Calculated properties

Within LAK on r2SCAN geometries, an O atom (bonded to 2 In and 2 Ga; 2.36 Å from the defect) at an O vacancy holding two H (charge +2; as one H on metal and a hydroxyl; the missing O was bonded to 1 In, 1 Ga and 2 Zn; nearest metals Ga at 1.7 Å, Zn at 2.1 Å, Zn at 2.3 Å, In at 2.8 Å and Ga at 3.5 Å) in amorphous In-Ga-Zn oxide (In:Ga:Zn = 1:3:2) (remark: such values missed their lab check; a learned potential made the glass) is found to have a quadrupole coupling C_Q of ¹⁷O of -1.04 MHz.